{"compound": "yttrium nickel silicide Y3NiSi3", "space_group": "Imm2, no. 44", "method": "r²SCAN", "average net Bader charge per Y atom [e]": 1.60, "average net Bader charge per Ni atom [e]": -1.09, "average net Bader charge per Si atom [e]": -1.24}
{"compound": "intermetallic Sc4PtAg3", "space_group": "P4/mmm, no. 123", "method": "r²SCAN", "average net Bader charge per Sc atom [e]": 1.58, "average net Bader charge per Pt atom [e]": -1.94, "average net Bader charge per Ag atom [e]": -1.47}
{"compound": "silver indium selenide AgIn2Se4", "space_group": "P-42m, no. 111", "method": "r2SCAN+rVV10", "average net Bader charge per Ag atom [e]": 0.34, "average net Bader charge per In atom [e]": 1.11, "average net Bader charge per Se atom [e]": -0.64}
{"compound": "EuCu(CO3)2", "space_group": "C2/c", "method": "r2SCAN+U", "average net Bader charge per Eu atom [e]": 2.06, "average net Bader charge per Cu atom [e]": 0.95, "average net Bader charge per C atom [e]": 2.37, "average net Bader charge per O atom [e]": -1.29}
{"compound": "calcium yttrium sulfide CaY2S3", "space_group": "Immm, no. 71", "method": "r²SCAN", "average net Bader charge per Ca atom [e]": 1.42, "average net Bader charge per Y atom [e]": 1.77, "average net Bader charge per S atom [e]": -1.66}
{"compound": "La2P4O13 (lanthanum tetraphosphate)", "space_group": "C2/c, no. 15", "method": "r²SCAN", "average net Bader charge per La atom [e]": 2.34, "average net Bader charge per P atom [e]": 3.89, "average net Bader charge per O atom [e]": -1.56}
{"compound": "Sc3Ni7Cu2", "space_group": "R-3m", "method": "r²SCAN", "average net Bader charge per Sc atom [e]": 1.57, "average net Bader charge per Ni atom [e]": -0.58, "average net Bader charge per Cu atom [e]": -0.32}
{"compound": "intermetallic NbRh3Zn2", "space_group": "Cmmm, no. 65", "method": "r²SCAN", "average net Bader charge per Nb atom [e]": 1.47, "average net Bader charge per Rh atom [e]": -0.74, "average net Bader charge per Zn atom [e]": 0.37}